{"compound": "tetragonal NiAu₂Zn", "space_group": "No. 99", "method": "PET-OMat-S (machine-learned potential)", "remark": "without LO-TO splitting", "highest Γ-point phonon frequency [1/cm]": 207}